{"compound": "MgHg2ZnTe4", "space_group": "I-4", "method": "GGA-PBEsol", "isotropic shear modulus μ (Hill approximation) [GPa]": 15.24, "aggregate Young's modulus Y (VRH) [GPa]": 40.79, "c11 [GPa]": 53.79, "c12 [GPa]": 35.75, "c13 [GPa]": 36.07}
{"compound": "BaSrCa₂Zn₄Ge₄", "space_group": "C2/m", "method": "PET-MAD-S 1.6 (machine-learned potential)", "isotropic shear modulus μ (Hill approximation) [GPa]": 38.09, "aggregate Young's modulus Y (VRH) [GPa]": 91.83, "ν_H": 0.205, "polycrystalline P-wave velocity [km s⁻¹]": 4.535, "polycrystalline shear wave velocity [km s⁻¹]": 2.761, "Debye temperature from elastic constants [K]": 315.9}
{"compound": "intermetallic W₈Zn", "space_group": "I4/mmm", "method": "PET-OMat-S (machine-learned potential)", "isotropic shear modulus μ (Hill approximation) [GPa]": 93.63, "aggregate Young's modulus Y (VRH) [GPa]": 250.4, "c11 [GPa]": 340.4, "c12 [GPa]": 217.1, "c13 [GPa]": 194.9, "c33 [GPa]": 414.0}
{"compound": "Ni5Cu3", "space_group": "R-3m", "method": "EAM (force field)", "isotropic shear modulus μ (Hill approximation) [GPa]": 79.01, "aggregate Young's modulus Y (VRH) [GPa]": 203.6, "c11 [GPa]": 289.9, "c12 [GPa]": 107.7, "c13 [GPa]": 84.89, "c33 [GPa]": 307.8}
{"compound": "nickel silicide Ni₇Si", "space_group": "P-6m2", "method": "PET-OMat-S (machine-learned potential)", "isotropic shear modulus μ (Hill approximation) [GPa]": 68.90, "aggregate Young's modulus Y (VRH) [GPa]": 186.1, "c11 [GPa]": 318.0, "c12 [GPa]": 170.4, "c13 [GPa]": 132.4, "c33 [GPa]": 360.6}
{"compound": "Cd₅ZnSTe₅", "space_group": "Pmm2", "method": "Stillinger-Weber (force field)", "isotropic shear modulus μ (Hill approximation) [GPa]": 21.93, "aggregate Young's modulus Y (VRH) [GPa]": 56.90, "ν_H": 0.298, "polycrystalline P-wave velocity [km s⁻¹]": 3.646, "polycrystalline shear wave velocity [km s⁻¹]": 1.957, "Debye temperature from elastic constants [K]": 206.3}
{"compound": "thallium aluminum fluoride TlAlF₆", "space_group": "R-3", "method": "SevenNet-0 (machine-learned potential)", "isotropic shear modulus μ (Hill approximation) [GPa]": 25.88, "aggregate Young's modulus Y (VRH) [GPa]": 59.04, "c11 [GPa]": 55.75, "c12 [GPa]": -5.18, "c13 [GPa]": 23.17, "c33 [GPa]": 72.08}
{"compound": "hafnium silicide Hf₂Si", "space_group": "P-62m", "method": "SevenNet-0 (machine-learned potential)", "isotropic shear modulus μ (Hill approximation) [GPa]": 40.76, "aggregate Young's modulus Y (VRH) [GPa]": 111.5, "ΔE relative to I4/mcm [meV atom⁻¹]": 69.75, "ν_H": 0.368, "polycrystalline P-wave velocity [km s⁻¹]": 4.179, "polycrystalline shear wave velocity [km s⁻¹]": 1.911}
{"compound": "Ta3Nb4Co6", "space_group": "R-3m", "method": "MACE-MPA-0 (machine-learned potential)", "isotropic shear modulus μ (Hill approximation) [GPa]": 85.15, "aggregate Young's modulus Y (VRH) [GPa]": 228.0, "c11 [GPa]": 364.8, "c12 [GPa]": 168.1, "c13 [GPa]": 168.8, "c33 [GPa]": 380.4}
{"compound": "manganese copper iridium silicide Mn₃Cu₂IrSi₆", "space_group": "C2/m", "method": "SevenNet-0 (machine-learned potential)", "isotropic shear modulus μ (Hill approximation) [GPa]": 34.94, "aggregate Young's modulus Y (VRH) [GPa]": 98.43, "ν_H": 0.409, "polycrystalline P-wave velocity [km s⁻¹]": 5.479, "polycrystalline shear wave velocity [km s⁻¹]": 2.153, "Debye temperature from elastic constants [K]": 317.5}
{"compound": "intermetallic IrCuAl", "space_group": "Imma", "method": "MACE-MPA-0 (machine-learned potential)", "isotropic shear modulus μ (Hill approximation) [GPa]": 57.30, "aggregate Young's modulus Y (VRH) [GPa]": 156.5, "ν_H": 0.365, "polycrystalline P-wave velocity [km s⁻¹]": 5.000, "polycrystalline shear wave velocity [km s⁻¹]": 2.303, "Debye temperature from elastic constants [K]": 316.9}
{"compound": "intermetallic Nb₃Ru₄Ti", "space_group": "I4/mmm", "method": "PET-OMat-S (machine-learned potential)", "isotropic shear modulus μ (Hill approximation) [GPa]": 71.54, "aggregate Young's modulus Y (VRH) [GPa]": 193.6, "c11 [GPa]": 309.0, "c12 [GPa]": 178.8, "c13 [GPa]": 177.9, "c33 [GPa]": 293.8}
{"compound": "barium titanium lead oxide Ba₂TiPbO₆", "space_group": "P4/mmm", "method": "GGA-PBEsol", "isotropic shear modulus μ (Hill approximation) [GPa]": 86.00, "aggregate Young's modulus Y (VRH) [GPa]": 214.9, "c11 [GPa]": 267.0, "c12 [GPa]": 83.84, "c13 [GPa]": 80.84}
{"compound": "ruthenium cobalt silicide Ru₂CoSi", "space_group": "F-43m", "system": "in the Fe₂CoSi lattice", "method": "HSE", "remark": "doubtful", "isotropic shear modulus μ (Hill approximation) [GPa]": 113.8, "aggregate Young's modulus Y (VRH) [GPa]": 313.4, "c11 [GPa]": 496.5, "c12 [GPa]": 384.6, "c44 [GPa]": 182.4, "ν_H": 0.376}
{"compound": "sodium indium tin fluoride NaInSnF₆", "space_group": "P312", "method": "GGA-PBEsol", "isotropic shear modulus μ (Hill approximation) [GPa]": 8.06, "aggregate Young's modulus Y (VRH) [GPa]": 21.67, "c11 [GPa]": 44.06, "c12 [GPa]": 27.86, "c13 [GPa]": 16.97}
{"compound": "Ti4N3", "space_group": "Cmmm", "method": "PET-MAD-S 1.6 (machine-learned potential)", "isotropic shear modulus μ (Hill approximation) [GPa]": 134.4, "aggregate Young's modulus Y (VRH) [GPa]": 333.0, "ν_H": 0.239, "polycrystalline P-wave velocity [km s⁻¹]": 8.716, "polycrystalline shear wave velocity [km s⁻¹]": 5.105, "Debye temperature from elastic constants [K]": 763.8}
{"compound": "ZrCo5", "space_group": "P6/mmm", "method": "EAM (force field)", "isotropic shear modulus μ (Hill approximation) [GPa]": 69.54, "aggregate Young's modulus Y (VRH) [GPa]": 185.3, "ΔE relative to F-43m [meV atom⁻¹]": 115.1, "ν_H": 0.332, "polycrystalline P-wave velocity [km s⁻¹]": 5.780, "polycrystalline shear wave velocity [km s⁻¹]": 2.899}
{"compound": "nickel niobium oxide NiNbO₃", "space_group": "R-3c", "method": "PET-OMat-S (machine-learned potential)", "isotropic shear modulus μ (Hill approximation) [GPa]": 70.18, "aggregate Young's modulus Y (VRH) [GPa]": 187.3, "c11 [GPa]": 299.3, "c12 [GPa]": 142.9, "c13 [GPa]": 152.2, "c33 [GPa]": 223.3}
{"compound": "CsRbPtCl₄Br₂", "space_group": "I-4m2", "method": "GGA-PBEsol", "isotropic shear modulus μ (Hill approximation) [GPa]": 6.95, "aggregate Young's modulus Y (VRH) [GPa]": 17.50, "c11 [GPa]": 22.57, "c12 [GPa]": 6.08, "c13 [GPa]": 8.72}
{"compound": "CoAgSn6", "space_group": "R-3", "method": "PET-OMat-S (machine-learned potential)", "isotropic shear modulus μ (Hill approximation) [GPa]": 14.83, "aggregate Young's modulus Y (VRH) [GPa]": 40.43, "c11 [GPa]": 83.34, "c12 [GPa]": 50.60, "c13 [GPa]": 43.40, "c33 [GPa]": 44.62}
{"compound": "intermetallic Ag₉Au", "space_group": "P4/m", "method": "EAM (force field)", "isotropic shear modulus μ (Hill approximation) [GPa]": 31.16, "aggregate Young's modulus Y (VRH) [GPa]": 85.01, "c11 [GPa]": 137.4, "c12 [GPa]": 81.76, "c13 [GPa]": 93.36, "c33 [GPa]": 126.2}
{"compound": "rock salt GaN", "method": "r²SCAN", "isotropic shear modulus μ (Hill approximation) [GPa]": 162.7, "aggregate Young's modulus Y (VRH) [GPa]": 399.4, "c11 [GPa]": 369.0, "c12 [GPa]": 181.3, "c44 [GPa]": 235.3, "experiment": "GaN (P63mc): shear modulus = 118 GPa, Young's modulus = 323 GPa (single crystal, 298 K)"}
{"compound": "Ba2UNiO6", "space_group": "Fm-3m", "method": "r²SCAN", "isotropic shear modulus μ (Hill approximation) [GPa]": 58.52, "aggregate Young's modulus Y (VRH) [GPa]": 152.0, "highest spin moment of any atom [μ_B]": 1.622, "ν_H": 0.299, "polycrystalline P-wave velocity [km s⁻¹]": 5.158, "polycrystalline shear wave velocity [km s⁻¹]": 2.763}
{"compound": "Rb₂NaNF₆", "space_group": "Fm-3m", "method": "GGA-PBEsol", "isotropic shear modulus μ (Hill approximation) [GPa]": 29.78, "aggregate Young's modulus Y (VRH) [GPa]": 75.20, "c44 [GPa]": 28.49, "polycrystalline shear wave velocity [km s⁻¹]": 2.754, "Debye temperature from elastic constants [K]": 381.8}